At the PBEsol level, the (001) surface plane of TiGa [I4_1/amd] (14.4-Å-thick slab) shows a density of states within about 0.2 eV of the Fermi energy of 0.624 states/eV per atom.
According to LDA, a (001)-oriented film of TiNiAl2 (approximately 12 Å thick, indexed in the ordered unit cell, with Ge on the outermost Al sites) has a density of states within about 0.2 eV of the Fermi energy of 0.788 states/eV per atom.
According to optB86b-vdW, Sn2Te2Se [R-3m] has a density of states within about 0.2 eV of the Fermi energy of 0.473 states/eV per atom.
According to r2SCAN, Cu3In [P63/mmc] has a density of states within about 0.2 eV of the Fermi energy of 0.306 states/eV per atom.
At the r2SCAN+SOC level, the (110) surface plane of Zr2TiNbN4 [P4mm] (6.7-Å-thick slab) (remark: doubtful) shows a density of states within about 0.2 eV of the Fermi energy of 0.424 states/eV per atom.
According to r2SCAN, the (110) surface of BaPdCuGa2 [P4/nmm] (6.5 Å film) has a density of states within about 0.2 eV of the Fermi energy of 0.419 states/eV per atom.
According to TASK, the (110) surface plane of NbRu5Si4 [P4/mmm] (8.2-Å-thick slab) has a density of states within about 0.2 eV of the Fermi energy of 0.395 states/eV per atom.
At the r2SCAN level, the (10-10) surface plane of Au2Cu3InSn6 [P-3m1] (11.2-Å-thick slab) shows a density of states within about 0.2 eV of the Fermi energy of 0.377 states/eV per atom.
At the OFR2 level, the (10-11) surface plane of D024 ZrPd3 [P6_3/mmc] (9.7-Å-thick slab) shows a density of states within about 0.2 eV of the Fermi energy of 0.466 states/eV per atom.
At the LDA level, the (110) surface plane of NbIr8 [I4/mmm] (17.4-Å-thick slab) shows a density of states within about 0.2 eV of the Fermi energy of 1.026 states/eV per atom.
According to GAM, the (10-10) surface plane of IrGa2 [P-62m] (6.1-Å-thick slab) (remark: doubtful) has a density of states within about 0.2 eV of the Fermi energy of 0.607 states/eV per atom.
At the r2SCAN level, SrRhCoAs2 [I-4m2] shows a density of states within about 0.2 eV of the Fermi energy of 0.692 states/eV per atom.
At the HISS level, the (10-10) surface plane of La3RhNi2Sn3 [P-62m] (12.8-Å-thick slab) shows a density of states within about 0.2 eV of the Fermi energy of 0.332 states/eV per atom.
According to PBEsol, the (010) surface plane of V5Mn6Ge [Cmmm] (6.0-Å-thick slab) (remark: doubtful) has a density of states within about 0.2 eV of the Fermi energy of 1.152 states/eV per atom, a degree of spin polarisation around E_F of -33.15 % and a maximum spin magnetic moment on a single atom of 1.795 Bohr magnetons.
According to BEEF-vdW, Sc3ZnGa3Ge2 [P-62m] has a density of states within about 0.2 eV of the Fermi energy of 0.470 states/eV per atom.
According to LDA, a free-standing 2D crystal of TiS2 [P6_3mc] (layer number N = 1) has a density of states within about 0.2 eV of the Fermi energy of 0.214 states/eV per atom.